Relaxed structures from a DFT study of interstitial Co in HfZrO4 (P21)

They can include metastable forms and reference structures, such as a clean host or a free molecule. Learned potentials proposed many of the starting structures, and made any amorphous part.

A periodic cell (CoHf32O128Zr32, charge -1), relaxed in r2SCAN:
193
Lattice="10.1016 -10.1551 -0.0009 -10.1016 -10.1551 0.0009 -10.097 0 -10.5312" pbc="T T T"
Hf -13.969 -15.222 -10.356
Hf -13.973 -10.153 -10.361
Hf -19.015 -10.14 -10.35
Hf -8.935 -10.105 -10.368
Hf -13.965 -5.076 -10.372
Hf -8.919 -5.056 -10.358
Hf -8.944 -15.248 -10.278
Hf -3.879 -10.164 -10.349
O -7.879 -17.024 -9.874
O -7.892 -11.842 -9.851
O -2.896 -6.901 -9.86
O -2.846 -11.954 -9.823
O -12.96 -11.945 -9.839
O -12.931 -6.873 -9.824
O -7.893 -6.861 -9.834
O -7.907 -1.811 -9.84
O -5.183 -13.967 -9.364
O -10.303 -13.898 -9.352
O -10.439 -16.546 -9.265
O -15.33 -8.885 -9.333
O -5.247 -8.881 -9.327
O -0.177 -8.879 -9.337
O -10.297 -8.841 -9.322
O -10.294 -3.787 -9.325
O -5.251 -3.796 -9.332
O -5.2 -16.526 -9.173
O -10.312 -11.364 -9.15
O -15.337 -11.411 -9.119
O -5.233 -11.433 -9.101
O -0.178 -11.41 -9.126
O -10.271 -6.317 -9.131
O -5.239 -6.336 -9.127
O -7.754 -14.242 -8.763
O -7.925 -19.63 -8.621
O -12.994 -14.498 -8.638
O -2.876 -14.534 -8.606
O -12.99 -9.445 -8.608
O -7.946 -9.415 -8.603
O -2.885 -9.445 -8.602
O -7.946 -4.365 -8.602
Zr -8.883 -17.696 -8.104
Zr -13.965 -12.676 -8.064
Zr -3.872 -12.705 -8.053
Zr -8.936 -12.589 -8.101
Zr -13.955 -7.618 -8.057
Zr -8.913 -7.58 -8.06
Zr -3.855 -7.6 -8.074
Zr -8.91 -2.515 -8.062
Zr -6.221 -15.357 -7.756
Zr -11.269 -15.226 -7.775
Zr -16.333 -10.116 -7.715
Zr -11.283 -10.11 -7.714
Zr -6.238 -10.136 -7.729
Zr -1.158 -10.115 -7.733
Zr -11.275 -5.058 -7.731
Zr -6.228 -5.056 -7.735
Co -8.68 -15.16 -7.442
O -7.006 -17.352 -7.237
O -12.27 -11.95 -7.18
O -2.155 -11.97 -7.191
O -7.239 -11.932 -7.155
O -12.237 -6.915 -7.194
O -7.198 -6.895 -7.186
O -2.129 -6.92 -7.192
O -7.2 -1.83 -7.194
O -4.891 -13.966 -6.664
O -4.863 -8.877 -6.672
O -9.909 -8.847 -6.662
O 0.204 -8.84 -6.657
O -9.918 -3.784 -6.666
O -4.869 -3.8 -6.674
O -9.978 -13.866 -6.649
O -14.911 -8.908 -6.634
O -4.802 -16.51 -6.463
O -9.829 -16.426 -6.492
O -14.951 -11.428 -6.453
O -9.925 -11.36 -6.456
O -4.858 -11.418 -6.46
O 0.199 -11.398 -6.468
O -9.897 -6.318 -6.466
O -4.84 -6.337 -6.473
O -7.277 -14.513 -5.972
O -2.202 -14.478 -5.969
O -7.248 -9.39 -5.958
O -2.187 -9.399 -5.954
O -7.249 -4.328 -5.968
O -2.21 -4.323 -5.973
O 2.894 -9.485 -5.908
O -12.287 -9.402 -5.946
Hf -6.231 -12.691 -5.455
Hf -6.191 -17.806 -5.423
Hf -11.283 -12.674 -5.437
Hf -1.174 -12.675 -5.443
Hf -11.265 -7.595 -5.429
Hf -6.217 -7.599 -5.435
Hf -1.157 -7.607 -5.448
Hf -6.225 -2.527 -5.434
Hf -3.878 -15.217 -5.097
Hf -13.967 -10.163 -5.087
Hf -8.921 -10.136 -5.091
Hf -3.877 -10.146 -5.103
Hf 1.176 -10.149 -5.091
Hf -8.927 -5.058 -5.095
Hf -3.871 -5.067 -5.105
Hf -8.919 -15.234 -4.942
O -2.843 -17.021 -4.562
O -7.907 -11.955 -4.555
O 2.192 -11.96 -4.565
O -2.852 -11.944 -4.571
O -7.896 -6.861 -4.568
O -2.835 -6.878 -4.573
O 2.214 -6.88 -4.561
O -2.854 -1.803 -4.553
O -5.259 -13.954 -4.065
O -0.201 -13.944 -4.07
O -10.288 -8.865 -4.062
O -5.242 -8.875 -4.072
O -0.195 -8.87 -4.06
O -5.245 -3.8 -4.073
O 4.873 -8.895 -4.043
O -0.217 -3.787 -4.015
O -5.222 -16.495 -3.861
O -0.181 -16.483 -3.875
O -10.282 -11.405 -3.858
O -5.234 -11.416 -3.868
O -0.185 -11.411 -3.866
O -5.224 -6.34 -3.875
O 4.87 -11.423 -3.848
O -0.182 -6.348 -3.847
O 2.152 -14.517 -3.352
O -2.883 -19.595 -3.339
O -7.927 -14.496 -3.293
O -2.895 -14.512 -3.347
O 2.153 -9.452 -3.325
O -7.943 -9.444 -3.337
O -2.897 -9.445 -3.345
O -2.902 -4.379 -3.336
Zr -3.864 -17.76 -2.796
Zr -3.87 -12.678 -2.805
Zr 1.18 -12.68 -2.79
Zr -8.926 -12.65 -2.776
Zr -8.917 -7.585 -2.794
Zr -3.864 -7.596 -2.811
Zr 1.195 -7.619 -2.78
Zr -3.875 -2.534 -2.785
Zr -6.205 -15.218 -2.453
Zr -1.17 -15.207 -2.465
Zr 3.871 -10.153 -2.45
Zr -11.285 -10.142 -2.463
Zr -6.232 -10.139 -2.473
Zr -1.185 -10.133 -2.474
Zr -6.246 -5.065 -2.47
Zr -1.192 -5.051 -2.447
O -2.158 -17.05 -1.933
O -7.205 -11.974 -1.916
O -2.166 -11.966 -1.936
O 2.892 -11.987 -1.919
O -7.179 -6.928 -1.946
O -2.156 -6.9 -1.921
O 2.898 -6.895 -1.923
O -2.158 -1.835 -1.92
O -4.863 -13.949 -1.399
O 0.164 -13.934 -1.406
O -9.921 -8.876 -1.408
O -4.86 -8.88 -1.412
O 0.173 -8.863 -1.402
O 5.236 -8.883 -1.395
O -4.877 -3.81 -1.414
O 0.191 -3.792 -1.384
O -4.856 -16.489 -1.204
O 0.218 -16.48 -1.234
O -9.906 -11.408 -1.194
O -4.855 -11.413 -1.201
O 0.191 -11.392 -1.206
O 5.226 -11.431 -1.173
O -4.839 -6.342 -1.217
O 0.201 -6.329 -1.196
O -2.209 -14.48 -0.712
O 2.829 -14.5 -0.734
O -7.242 -9.414 -0.704
O -2.2 -9.404 -0.699
O 2.839 -9.373 -0.71
O 7.891 -9.439 -0.7
O -2.193 -4.324 -0.697
O 2.865 -4.333 -0.689
Hf -1.182 -17.771 -0.199
Hf -6.222 -12.68 -0.161
Hf -1.181 -12.668 -0.185
Hf -6.201 -7.622 -0.19
Hf -1.172 -7.598 -0.167
Hf 3.884 -7.603 -0.166
Hf -1.172 -2.519 -0.159
Hf 3.844 -12.724 -0.144

A periodic cell (CoHf32O128Zr32, atomic moments summing to 1.1 μB), relaxed in r2SCAN:
193
Lattice="10.1016 -10.1551 -0.0009 -10.1016 -10.1551 0.0009 -10.097 0 -10.5312" pbc="T T T"
Hf -13.99 -15.223 -10.357
Hf -9.095 -15.205 -10.383
Hf -13.977 -10.152 -10.365
Hf -19.03 -10.146 -10.36
Hf -8.926 -10.141 -10.357
Hf -3.872 -10.132 -10.351
Hf -13.986 -5.098 -10.381
Hf -8.933 -5.065 -10.355
Co -6.617 -15.403 -9.956
O -7.9 -17.021 -9.85
O -12.964 -11.95 -9.825
O -7.884 -11.917 -9.807
O -2.847 -11.936 -9.826
O -12.931 -6.879 -9.828
O -7.9 -6.863 -9.826
O -2.862 -6.877 -9.836
O -7.902 -1.787 -9.828
O -10.348 -13.93 -9.313
O -5.268 -13.929 -9.333
O -15.336 -8.877 -9.34
O -10.294 -8.871 -9.33
O -5.245 -8.866 -9.326
O -0.191 -8.866 -9.332
O -10.305 -3.792 -9.329
O -5.254 -3.793 -9.323
O -10.315 -16.483 -9.14
O -5.208 -16.488 -9.103
O -15.336 -11.415 -9.124
O -10.28 -11.41 -9.125
O -5.224 -11.397 -9.128
O -0.181 -11.41 -9.125
O -10.282 -6.332 -9.125
O -5.238 -6.332 -9.125
O -7.942 -19.583 -8.61
O -13.015 -14.529 -8.597
O -7.969 -14.532 -8.607
O -2.907 -14.515 -8.615
O -12.993 -9.448 -8.605
O -7.943 -9.43 -8.604
O -2.886 -9.432 -8.608
O -7.95 -4.36 -8.605
Zr -8.919 -17.746 -8.072
Zr -13.977 -12.679 -8.053
Zr -8.91 -12.674 -8.06
Zr -3.862 -12.679 -8.065
Zr -13.956 -7.618 -8.061
Zr -8.92 -7.593 -8.059
Zr -3.872 -7.593 -8.061
Zr -8.921 -2.522 -8.058
Zr -11.307 -15.209 -7.711
Zr -16.338 -10.14 -7.734
Zr -11.279 -10.14 -7.732
Zr -6.238 -10.132 -7.729
Zr -1.179 -10.139 -7.733
Zr -11.293 -5.059 -7.737
Zr -6.24 -5.06 -7.729
Zr -6.229 -15.233 -7.562
O -7.213 -17.066 -7.155
O -12.26 -11.981 -7.187
O -7.205 -11.98 -7.176
O -2.161 -11.982 -7.186
O -12.262 -6.904 -7.184
O -7.207 -6.9 -7.187
O -2.154 -6.905 -7.19
O -7.211 -1.823 -7.184
O -9.925 -13.951 -6.661
O -14.975 -8.88 -6.669
O -9.922 -8.876 -6.668
O -4.868 -8.871 -6.671
O 0.188 -8.874 -6.674
O -9.925 -3.798 -6.67
O -4.875 -3.797 -6.661
O -4.837 -13.94 -6.611
O -9.905 -16.488 -6.47
O -14.958 -11.416 -6.462
O -9.905 -11.414 -6.463
O -4.855 -11.405 -6.468
O 0.19 -11.413 -6.458
O -9.911 -6.334 -6.467
O -4.852 -6.333 -6.471
O -4.851 -16.507 -6.418
O -2.195 -14.497 -5.956
O -12.306 -9.406 -5.965
O -7.25 -9.411 -5.964
O -2.196 -9.407 -5.97
O 2.852 -9.422 -5.958
O -7.256 -4.327 -5.966
O -2.21 -4.326 -5.961
O -7.276 -14.445 -5.918
Hf -6.231 -17.786 -5.408
Hf -11.278 -12.683 -5.434
Hf -6.216 -12.659 -5.412
Hf -1.172 -12.692 -5.43
Hf -11.275 -7.605 -5.436
Hf -6.222 -7.602 -5.433
Hf -1.165 -7.61 -5.44
Hf -6.225 -2.533 -5.425
Hf -8.953 -15.222 -5.078
Hf -3.871 -15.219 -5.072
Hf -13.977 -10.152 -5.095
Hf -3.869 -10.153 -5.103
Hf 1.174 -10.155 -5.09
Hf -8.929 -10.144 -5.098
Hf -8.924 -5.073 -5.092
Hf -3.898 -5.065 -5.086
O -2.841 -17.018 -4.551
O -2.854 -11.963 -4.566
O 2.198 -11.955 -4.556
O -7.899 -11.935 -4.551
O -7.916 -6.885 -4.578
O -2.842 -6.863 -4.58
O 2.203 -6.859 -4.557
O -2.852 -1.791 -4.563
O -0.198 -13.961 -4.067
O -10.301 -8.877 -4.067
O -5.24 -8.883 -4.079
O -0.193 -8.878 -4.068
O 4.863 -8.876 -4.061
O -5.251 -3.794 -4.054
O -0.209 -3.795 -4.059
O -5.263 -13.951 -4.043
O -0.188 -16.497 -3.866
O -10.286 -11.416 -3.863
O -5.231 -11.416 -3.863
O 4.868 -11.411 -3.859
O -5.244 -6.338 -3.883
O -0.18 -6.335 -3.87
O -5.234 -16.493 -3.844
O -0.174 -11.425 -3.849
O -2.879 -9.47 -3.357
O 2.163 -9.423 -3.351
O -2.895 -19.598 -3.341
O -7.966 -14.526 -3.324
O -2.909 -14.514 -3.332
O 2.163 -14.537 -3.345
O -7.951 -9.444 -3.348
O -2.902 -4.372 -3.338
Zr -3.873 -17.755 -2.792
Zr -8.927 -12.681 -2.79
Zr -3.881 -12.674 -2.788
Zr 1.197 -12.701 -2.788
Zr -8.926 -7.613 -2.812
Zr -3.84 -7.616 -2.837
Zr 1.18 -7.596 -2.796
Zr -3.876 -2.532 -2.8
Zr -6.245 -15.216 -2.458
Zr -1.21 -15.228 -2.487
Zr -6.246 -10.152 -2.474
Zr -11.289 -10.147 -2.47
Zr -1.174 -10.143 -2.465
Zr 3.869 -10.115 -2.472
Zr -1.192 -5.071 -2.462
Zr -6.231 -5.105 -2.401
O -7.19 -6.939 -1.958
O -2.102 -6.942 -1.953
O -2.17 -17.062 -1.92
O -7.211 -11.992 -1.922
O -2.171 -11.974 -1.919
O 2.887 -11.923 -1.927
O 2.893 -6.909 -1.92
O -2.161 -1.829 -1.925
O -4.877 -13.954 -1.395
O 0.11 -13.953 -1.416
O -9.928 -8.88 -1.407
O -4.864 -8.915 -1.429
O 0.192 -8.883 -1.401
O 5.233 -8.864 -1.395
O -4.897 -3.788 -1.389
O 0.172 -3.799 -1.398
O -4.687 -6.422 -1.297
O -4.863 -16.486 -1.193
O 0.171 -16.502 -1.218
O -9.911 -11.416 -1.195
O -4.863 -11.426 -1.195
O 0.197 -11.423 -1.19
O 5.259 -11.39 -1.208
O 0.208 -6.334 -1.197
O 2.674 -14.308 -0.781
O -2.219 -14.489 -0.695
O -7.265 -9.422 -0.717
O -2.197 -9.42 -0.696
O 2.854 -9.402 -0.692
O 7.898 -9.411 -0.701
O -2.215 -4.328 -0.711
O 2.843 -4.331 -0.692
Hf -1.197 -17.779 -0.172
Hf -6.233 -12.688 -0.163
Hf -1.202 -12.667 -0.174
Hf 3.885 -12.605 -0.188
Hf -6.178 -7.64 -0.241
Hf -1.168 -7.611 -0.176
Hf 3.872 -7.6 -0.162
Hf -1.183 -2.533 -0.171

A periodic cell (CoHf32O128Zr32, charge +2, atomic moments summing to 1 μB), relaxed in r2SCAN:
193
Lattice="10.1016 -10.1551 -0.0009 -10.1016 -10.1551 0.0009 -10.097 0 -10.5312" pbc="T T T"
Hf -13.987 -15.228 -10.35
Hf -9.127 -15.188 -10.384
Hf -19.056 -10.158 -10.356
Hf -13.967 -10.174 -10.36
Hf -8.932 -10.148 -10.355
Hf -3.874 -10.146 -10.356
Hf -13.876 -5.102 -10.381
Hf -8.938 -5.073 -10.354
O -7.796 -16.884 -9.91
Co -6.526 -15.437 -9.901
O -2.854 -11.96 -9.826
O -12.959 -11.944 -9.818
O -7.901 -11.949 -9.818
O -12.957 -6.873 -9.812
O -7.912 -6.874 -9.826
O -2.85 -6.876 -9.822
O -7.905 -1.776 -9.819
O -5.323 -14.027 -9.424
O -10.344 -13.932 -9.3
O -15.324 -8.889 -9.348
O -10.302 -8.878 -9.329
O -5.249 -8.894 -9.324
O -0.187 -8.862 -9.324
O -10.315 -3.793 -9.323
O -5.257 -3.802 -9.321
O -10.266 -16.492 -9.129
O -5.233 -11.455 -9.137
O -15.338 -11.421 -9.12
O -10.28 -11.415 -9.125
O -0.185 -11.406 -9.129
O -10.299 -6.339 -9.121
O -5.24 -6.347 -9.118
O -5.252 -16.479 -9.03
O -7.906 -19.51 -8.655
O -7.921 -14.579 -8.622
O -13.011 -14.53 -8.591
O -2.921 -14.514 -8.609
O -12.993 -9.437 -8.602
O -7.95 -9.447 -8.605
O -2.891 -9.446 -8.611
O -7.958 -4.365 -8.601
Zr -8.913 -12.671 -8.054
Zr -3.838 -12.675 -8.05
Zr -8.925 -7.604 -8.061
Zr -3.878 -7.603 -8.058
Zr -8.924 -2.532 -8.055
Zr -8.932 -17.753 -8.03
Zr -13.981 -12.687 -8.048
Zr -13.964 -7.633 -8.032
Zr -11.315 -15.218 -7.703
Zr -16.342 -10.15 -7.734
Zr -6.241 -10.15 -7.736
Zr -11.283 -10.143 -7.729
Zr -1.185 -10.131 -7.732
Zr -11.285 -5.064 -7.72
Zr -6.245 -5.069 -7.728
Zr -6.246 -15.235 -7.461
O -12.262 -11.983 -7.183
O -7.2 -12.006 -7.178
O -2.171 -11.977 -7.185
O -12.285 -6.895 -7.174
O -7.216 -6.909 -7.187
O -2.159 -6.909 -7.183
O -7.223 -1.814 -7.183
O -7.238 -17.057 -7.129
O -9.912 -13.964 -6.665
O -14.99 -8.885 -6.668
O -9.929 -8.878 -6.664
O -4.874 -8.883 -6.677
O 0.193 -8.868 -6.678
O -9.932 -3.798 -6.662
O -4.88 -3.804 -6.663
O -4.847 -13.944 -6.619
O -9.919 -16.499 -6.452
O -14.965 -11.421 -6.462
O -9.897 -11.422 -6.474
O -4.851 -11.409 -6.47
O 0.176 -11.411 -6.464
O -9.922 -6.333 -6.463
O -4.864 -6.344 -6.456
O -4.877 -16.513 -6.378
O -2.205 -14.487 -5.958
O -12.316 -9.404 -5.967
O -7.254 -9.42 -5.975
O -2.193 -9.411 -5.971
O 2.838 -9.426 -5.968
O -7.267 -4.326 -5.963
O -2.203 -4.332 -5.957
O -7.286 -14.446 -5.888
Hf -6.245 -17.808 -5.377
Hf -11.276 -12.68 -5.438
Hf -1.179 -12.688 -5.42
Hf -6.21 -12.646 -5.398
Hf -11.283 -7.611 -5.429
Hf -6.235 -7.622 -5.441
Hf -1.181 -7.618 -5.426
Hf -6.235 -2.533 -5.432
Hf -8.973 -15.235 -5.059
Hf -13.975 -10.167 -5.089
Hf 1.165 -10.157 -5.089
Hf -8.937 -10.148 -5.1
Hf -3.869 -10.146 -5.107
Hf -8.938 -5.072 -5.095
Hf -3.884 -5.076 -5.098
Hf -3.862 -15.228 -5.048
O -2.855 -11.951 -4.557
O 2.186 -11.953 -4.557
O -7.904 -6.863 -4.573
O -2.851 -6.878 -4.563
O -2.855 -1.804 -4.565
O -2.843 -17.017 -4.539
O -7.891 -11.928 -4.546
O 2.191 -6.866 -4.544
O -0.204 -13.954 -4.057
O -10.306 -8.877 -4.068
O -5.247 -8.889 -4.083
O -0.197 -8.88 -4.064
O 4.857 -8.896 -4.055
O -5.259 -3.815 -4.079
O -0.217 -3.8 -4.057
O -5.262 -13.955 -4.042
O -0.186 -16.495 -3.861
O -10.288 -11.419 -3.872
O -5.225 -11.421 -3.871
O -0.191 -11.417 -3.857
O 4.86 -11.431 -3.86
O -5.224 -6.349 -3.852
O -0.198 -6.343 -3.85
O -5.237 -16.507 -3.821
O -7.954 -9.44 -3.358
O -2.888 -9.433 -3.353
O -2.898 -19.606 -3.339
O -7.977 -14.536 -3.316
O -2.904 -14.514 -3.322
O 2.147 -14.52 -3.323
O 2.159 -9.436 -3.348
O -2.909 -4.379 -3.335
Zr -3.878 -17.767 -2.777
Zr -8.925 -12.685 -2.792
Zr -3.881 -12.683 -2.779
Zr 1.169 -12.673 -2.804
Zr -8.928 -7.613 -2.811
Zr -3.854 -7.619 -2.813
Zr 1.181 -7.605 -2.785
Zr -3.872 -2.539 -2.8
Zr -1.209 -15.232 -2.478
Zr -6.257 -10.181 -2.514
Zr -11.291 -10.15 -2.48
Zr -1.184 -10.137 -2.466
Zr 3.866 -10.131 -2.474
Zr -6.24 -5.09 -2.523
Zr -1.183 -5.058 -2.471
Zr -6.249 -15.223 -2.449
O -7.204 -6.941 -1.966
O -2.173 -17.063 -1.915
O -7.207 -12.007 -1.928
O -2.175 -11.967 -1.911
O 2.881 -11.97 -1.923
O -2.193 -6.878 -1.893
O 2.885 -6.915 -1.906
O -2.162 -1.831 -1.922
O -4.876 -13.962 -1.386
O 0.141 -13.951 -1.398
O -9.928 -8.882 -1.401
O -4.884 -8.911 -1.444
O 0.172 -8.876 -1.396
O 5.226 -8.879 -1.392
O -4.929 -3.806 -1.43
O 0.174 -3.796 -1.394
O -4.868 -16.497 -1.177
O 0.163 -16.502 -1.198
O -9.908 -11.414 -1.202
O -4.868 -11.424 -1.199
O 0.188 -11.416 -1.199
O 5.254 -11.403 -1.211
O 0.18 -6.337 -1.197
O -4.903 -6.352 -1.138
O -2.204 -14.491 -0.685
O 2.732 -14.437 -0.704
O -7.28 -9.454 -0.74
O -2.216 -9.4 -0.703
O 2.848 -9.428 -0.696
O 7.897 -9.421 -0.698
O -2.196 -4.309 -0.709
O 2.839 -4.334 -0.683
Hf -1.21 -17.792 -0.176
Hf -6.235 -12.691 -0.158
Hf -1.205 -12.662 -0.172
Hf 3.877 -12.602 -0.206
Hf -6.225 -7.769 -0.247
Hf -1.168 -7.615 -0.164
Hf 3.866 -7.617 -0.157
Hf -1.167 -2.516 -0.174

A periodic cell (CoHf32O128Zr32, charge +4, atomic moments summing to 1 μB), relaxed in r2SCAN:
193
Lattice="10.1016 -10.1551 -0.0009 -10.1016 -10.1551 0.0009 -10.097 0 -10.5312" pbc="T T T"
Hf -9.164 -15.181 -10.39
Hf -13.93 -10.17 -10.357
Hf -8.918 -10.142 -10.351
Hf -3.86 -10.146 -10.354
Hf -8.925 -5.078 -10.35
Hf -13.977 -15.225 -10.334
Hf -19.086 -10.19 -10.35
Hf -13.812 -5.08 -10.348
O -7.74 -16.813 -9.929
Co -6.488 -15.475 -9.923
O -7.887 -11.959 -9.81
O -2.841 -11.964 -9.816
O -12.934 -11.919 -9.808
O -12.994 -6.861 -9.793
O -7.912 -6.878 -9.816
O -2.833 -6.874 -9.806
O -7.883 -1.758 -9.796
O -5.344 -14.066 -9.448
O -10.292 -13.925 -9.269
O -15.268 -8.881 -9.346
O -10.301 -8.876 -9.332
O -5.244 -8.905 -9.326
O -0.175 -8.873 -9.297
O -10.303 -3.798 -9.313
O -5.244 -3.796 -9.309
O -10.224 -16.49 -9.115
O -5.221 -11.474 -9.141
O -15.318 -11.41 -9.125
O -10.267 -11.408 -9.123
O -0.167 -11.413 -9.123
O -10.31 -6.344 -9.111
O -5.22 -6.35 -9.087
O -7.786 -19.357 -8.793
O -5.312 -16.432 -8.831
O -7.776 -14.675 -8.714
O -12.986 -14.513 -8.589
O -2.923 -14.506 -8.599
O -7.95 -9.456 -8.604
O -2.882 -9.453 -8.611
O -12.959 -9.408 -8.614
O -7.951 -4.378 -8.588
Zr -8.918 -7.604 -8.057
Zr -8.939 -17.756 -7.989
Zr -13.975 -12.689 -8.038
Zr -3.813 -12.663 -8.031
Zr -8.917 -12.632 -8.034
Zr -13.95 -7.635 -7.999
Zr -3.865 -7.613 -8.044
Zr -8.904 -2.553 -8.045
Zr -11.315 -15.223 -7.687
Zr -16.327 -10.156 -7.733
Zr -6.235 -10.153 -7.748
Zr -11.276 -10.14 -7.724
Zr -1.177 -10.139 -7.731
Zr -11.265 -5.061 -7.699
Zr -6.235 -5.076 -7.71
Zr -6.223 -15.231 -7.353
O -12.248 -11.979 -7.179
O -7.183 -12.028 -7.179
O -2.16 -11.972 -7.174
O -12.287 -6.874 -7.155
O -7.209 -6.919 -7.176
O -2.147 -6.911 -7.178
O -7.215 -1.796 -7.177
O -7.269 -17.038 -7.081
O -9.88 -13.977 -6.676
O -14.996 -8.889 -6.671
O -9.924 -8.88 -6.662
O -4.862 -8.9 -6.694
O 0.217 -8.881 -6.68
O -4.86 -3.813 -6.652
O -4.818 -13.942 -6.592
O -9.918 -3.804 -6.646
O -14.952 -11.419 -6.467
O -9.877 -11.428 -6.483
O -4.845 -11.422 -6.486
O 0.189 -11.417 -6.463
O -9.91 -6.335 -6.455
O -9.92 -16.502 -6.427
O -4.872 -6.357 -6.394
O -4.892 -16.519 -6.294
O -12.319 -9.39 -5.974
O -7.246 -9.428 -5.989
O -2.173 -9.412 -5.983
O 2.826 -9.424 -6.004
O -7.264 -4.315 -5.956
O -2.19 -14.492 -5.945
O -7.303 -14.421 -5.852
O -2.189 -4.336 -5.95
Hf -11.27 -12.685 -5.434
Hf -1.158 -12.7 -5.412
Hf -6.198 -12.646 -5.379
Hf -6.237 -7.657 -5.44
Hf -11.277 -7.61 -5.42
Hf -1.153 -7.63 -5.426
Hf -6.213 -2.54 -5.428
Hf -6.252 -17.827 -5.345
Hf -3.844 -10.187 -5.154
Hf -13.96 -10.172 -5.083
Hf 1.182 -10.174 -5.085
Hf -8.933 -10.149 -5.101
Hf -8.924 -5.075 -5.087
Hf -3.864 -5.084 -5.071
Hf -8.973 -15.243 -5.031
Hf -3.837 -15.234 -5.011
O -2.843 -11.981 -4.563
O -2.811 -6.891 -4.566
O -7.861 -6.838 -4.55
O -2.838 -1.796 -4.566
O -2.826 -17.016 -4.516
O 2.205 -11.957 -4.548
O -7.869 -11.909 -4.537
O 2.195 -6.866 -4.52
O -10.303 -8.885 -4.068
O -5.204 -8.928 -4.124
O -0.181 -8.893 -4.06
O 4.867 -8.911 -4.05
O -5.258 -3.844 -4.079
O -0.204 -3.801 -4.054
O -5.253 -13.965 -4.024
O -0.186 -13.959 -4.042
O -0.175 -16.496 -3.857
O -10.271 -11.424 -3.879
O -5.198 -11.437 -3.887
O -0.176 -11.429 -3.858
O 4.869 -11.445 -3.862
O -5.228 -16.516 -3.773
O -0.201 -6.357 -3.822
O -5.138 -6.389 -3.707
O -2.844 -9.493 -3.393
O -7.928 -9.424 -3.392
O 2.181 -9.434 -3.354
O -2.889 -19.61 -3.336
O -7.97 -14.549 -3.296
O -2.888 -14.513 -3.294
O 2.155 -14.529 -3.288
O -2.877 -4.355 -3.344
Zr -3.746 -7.744 -2.875
Zr -3.868 -17.769 -2.759
Zr -8.901 -12.697 -2.788
Zr -3.864 -12.68 -2.77
Zr 1.186 -12.677 -2.807
Zr -8.943 -7.627 -2.818
Zr 1.194 -7.607 -2.766
Zr -3.861 -2.544 -2.799
Zr -6.243 -10.194 -2.566
Zr -1.198 -15.238 -2.467
Zr -11.287 -10.161 -2.485
Zr -1.131 -10.165 -2.457
Zr 3.884 -10.137 -2.472
Zr -6.243 -5.119 -2.518
Zr -1.171 -5.042 -2.463
Zr -6.236 -15.216 -2.423
O -7.164 -12.043 -1.952
O -2.161 -17.063 -1.899
O -2.152 -11.972 -1.897
O 2.895 -11.994 -1.91
O -7.24 -7.003 -1.944
O 2.88 -6.903 -1.88
O -2.15 -1.83 -1.918
O -2.322 -6.775 -1.813
O -4.928 -8.8 -1.457
O 0.173 -13.95 -1.383
O -4.849 -13.944 -1.366
O -9.915 -8.894 -1.39
O 0.17 -8.874 -1.385
O 5.232 -8.877 -1.387
O -4.902 -3.81 -1.449
O 0.191 -3.8 -1.386
O 0.164 -16.512 -1.179
O -9.89 -11.426 -1.209
O -4.844 -11.373 -1.215
O 0.203 -11.417 -1.196
O 5.272 -11.395 -1.212
O 0.146 -6.346 -1.184
O -4.862 -16.492 -1.147
O -7.303 -9.589 -0.807
O -2.237 -9.353 -0.754
O -2.17 -14.494 -0.66
O 2.779 -14.483 -0.658
O 2.857 -9.432 -0.701
O 7.911 -9.425 -0.694
O -5.335 -6.14 -0.693
O -2.171 -4.279 -0.705
O 2.851 -4.322 -0.66
Hf -1.213 -17.806 -0.164
Hf -6.215 -12.677 -0.158
Hf -1.194 -12.665 -0.158
Hf 3.905 -12.577 -0.205
Hf -6.351 -7.964 -0.191
Hf -1.15 -2.514 -0.168
Hf -1.176 -7.606 -0.143
Hf 3.875 -7.615 -0.145
